[r2SCAN+rVV10] Fr2YbAgBr6 (No. 225): mean Bader charge (Fr) = 0.87 e, mean Bader charge (Ag) = 0.60 e, mean Bader charge (Yb) = 1.88 e, mean Bader charge (Br) = -0.70 e
[r²SCAN] Sc6AsSe5 (C2/m): mean Bader basin volume (Sc) = 11.5 Å³, mean Bader basin volume (As) = 29.6 Å³, mean Bader basin volume (Se) = 29.4 Å³
[r²SCAN] MgTi2Co2Ir2Al (No. 115): quadrupole coupling size (Al) = 0.154 MHz, highest NQR line (Al) = 0.045 MHz
[r²SCAN] CsYSiO4 (No. 11): electron mass (along b) = 0.48 m_e, electron mass (at 6° from a) = 0.52 m_e, electron mass (at 6° from the normal to the ab plane) = 0.61 m_e
[r²SCAN] Pt3Ag2Au (No. 164): shear modulus = 54.7 GPa, Young's modulus = 150 GPa, Poisson ratio = 0.37, density = 17.1 g/cm³, hydrostatic bulk modulus = 190 GPa, universal anisotropy index = 1.6
[r²SCAN] Ta3Fe7NiPt (No. 156): plasma frequency = 1.40 eV, rms Fermi velocity = 0.96 ×10⁵ m/s, resistivity times mean free path = 26.5 ×10⁻¹⁶ Ω m², lowest plasma frequency = 1.23 eV, highest plasma frequency = 1.48 eV, resistivity times mean free path along best axis = 24.0 ×10⁻¹⁶ Ω m²
[r2SCAN+rVV10] C11H7N (No. 4): electrons per atom (filled shells, C 2p) = 2.8, band centre from the valence band top (filled shells, C 2p) = -4.83 eV, electrons per atom (filled shells, H 1s) = 0.7, band centre from the valence band top (filled shells, H 1s) = -5.84 eV, electrons per atom (filled shells, N 2p) = 3.5, band centre from the valence band top (filled shells, N 2p) = -3.40 eV
[r²SCAN] ordered Ta0.5Nb1.5Ga (No. 65): mean Bader basin volume (Ta) = 17.7 Å³, mean Bader basin volume (Nb) = 16.4 Å³, mean Bader basin volume (Ga) = 17.3 Å³
[r2SCAN+U+rVV10] Rb3CuCd2Cl9 (No. 12): mean Bader charge (Rb) = 0.88 e, mean Bader charge (Cu) = 1.05 e, mean Bader charge (Cd) = 1.23 e, mean Bader charge (Cl) = -0.68 e
[r2SCAN+SOC] Mg2Co3Ga (No. 194): orbital moments (spins along c, Co) = 0.080 μB, orbital moments (spins along a, Co) = 0.061 μB
[r2SCAN+U] Fr2Li2CoO4 (P-1): sizes of spin moments (with spin-orbit coupling, Co) = 2.95 μB
[r2SCAN shifted to the HSE06 gap] LaYS3 (lanthanum yttrium sulfide) (No. 62): theoretical onset above band gap = 0.83 eV, onset of direct absorption at 10 per μm = 3.14 eV, direct absorption at 589 nm = 0.73 per μm, efficiency of an ideal solar cell 0.5 μm thick by direct absorption = 11.7 %
[r²SCAN] Mn2P2S7 (No. 5): net magnetic moment = 0.00 μB/atom
[r²SCAN] CoNi3Ge4 (No. 6): elastic constant (C44) = 90.9 GPa, elastic constant (C55) = 121 GPa, elastic constant (C66) = 123 GPa, elastic constant (C15) = 0.0 GPa, elastic constant (C25) = -1.5 GPa, elastic constant (C35) = 1.9 GPa
[r²SCAN] CaLaSn (I4/mmm): states at the Fermi level = 0.29 per eV per atom
[r²SCAN] La2Ir3Al (No. 166): nearest neighbours (Ir–Al) = 2.61 Å, nearest neighbours (La–Ir) = 2.97 Å